Computed values

crystal	symmetry	case	theory	remark	result
NiAs-type SnIr	P6₃/mmc	-	LDA	-	DOS near E_F (about ±0.2 eV) 0.382 states/eV per atom; avg. Fermi velocity v_F 7.932 10⁵ m/s
tetragonal RuSrBa₂S₆	I4/m	-	r2SCAN	-	mean atomic volume 24.9 Å^3/atom
K2Ti4O9	C2/m	at 16 GPa	HSE06	doubtful	m_e* 2.25 m_0
tetragonal Ni₅Pt₂Fe₂Mn	P4mm	-	PET-OMat-S (machine-learned potential)	-	Hill shear modulus 71.40 GPa; VRH Young's modulus 189.5 GPa; C11 297.1 GPa; C12 96.79 GPa; C13 157.4 GPa; C33 227.6 GPa